Computed values

## Si3H (space group P-3m1), -1% biaxial strain in the (0001) plane
rev-vdW-DF2 results
E(ε) − E(0): 2.219 meV atom⁻¹
average in-plane normal stress (+ tensile, − compressive): -1.939 GPa

## tetragonal Ag3Na3O2I2 (space group P-4m2), under biaxial strain of -1% in the (001) plane
MACE-MPA-0 (machine-learned potential) results
E(ε) − E(0): 0.727 meV atom⁻¹
average in-plane normal stress (+ tensile, − compressive): -0.578 GPa

## wurtzite Si0.5Ge0.5, +2.4% (11-20) biaxial strain, out-of-plane dimension fixed
PET-OMAD-S (machine-learned potential) results
E(ε) − E(0): 13.83 meV atom⁻¹
average in-plane normal stress (+ tensile, − compressive): 4.149 GPa

## SnGeSe2 (space group Pmc21), +2% uniaxial strain along [100]
rev-vdW-DF2 results
E(ε) − E(0): 1.446 meV atom⁻¹
uniaxial stress σ (positive in tension): 0.922 GPa
harmonic mean of the directional hole effective masses: 0.390 mₑ

## trigonal ordered Ge0.625Sn0.375 (space group P3m1), uniaxial [0001] strain of -3.6%
BLYP+SOC results
remark: doubtful
E(ε) − E(0): 11.45 meV atom⁻¹

## cubic ordered Al0.75Ga0.25As (space group P-43m), under biaxial strain of +1.5% in the (111) plane
HSE06 results
remark: doubtful: it includes the strain energy of another functional's geometry
E(ε) − E(0): 12.95 meV atom⁻¹

## orthorhombic ZnCd2Te3 (space group Imm2), uniaxial [001] strain of +1.5%
MACE-MPA-0 (machine-learned potential) results
E(ε) − E(0): 0.569 meV atom⁻¹
uniaxial stress σ (positive in tension): 0.364 GPa

## orthorhombic Mo2W (space group Fmmm), under biaxial strain of -1% in the (100) plane
EAM (force field) results
E(ε) − E(0): 5.243 meV atom⁻¹
average in-plane normal stress (+ tensile, − compressive): -5.354 GPa

## orthorhombic ordered W0.5Mo0.5 (space group Cmmm), under biaxial strain of -0.75% in the (010) plane
PET-OMAD-S (machine-learned potential) results
E(ε) − E(0): 2.264 meV atom⁻¹
average in-plane normal stress (+ tensile, − compressive): -3.202 GPa

## SnSiGe2O8 (space group P2/m), +1.12% shear strain between [001] and [010]
rigid-ion Morse (force field) results
E(ε) − E(0): 0.530 meV atom⁻¹
τ_shear: 1.557 GPa

## monoclinic Ga5InN6 (space group Cm), +2% (001) biaxial strain, out-of-plane dimension fixed
PET-OMat-S (machine-learned potential) results
E(ε) − E(0): 10.82 meV atom⁻¹
average in-plane normal stress (+ tensile, − compressive): 6.741 GPa

## Na6SiWO8 (space group P2), +1% biaxial strain in the (100) plane, other dimensions held
PBEsol results
E(ε) − E(0): 1.078 meV atom⁻¹
average in-plane normal stress (+ tensile, − compressive): 1.437 GPa